DFT results

The reaction O-H* + O-Sn(NMe2)3* → (O)2Sn(NMe2)2* + HNMe2 (later ligand exchange; following O-H* + Sn(NMe2)4 → O-Sn(NMe2)3* + HNMe2; the grafted Sn is bonded to one O of the surface) on hydroxylated α-cristobalite SiO<sub>2</sub>(101) (single silanols, 4.9 OH/nm²) (1.63 nm² cell) was studied in rev-vdW-DF2//r2SCAN+rVV10 (remark: r2SCAN+rVV10 missed its lab check on barriers; a higher saddle may lie on the way; the saddle covers only a later part of the step; the saddle covers only part of the step), where its reverse barrier (from the adsorbed products) equals 0.26 eV.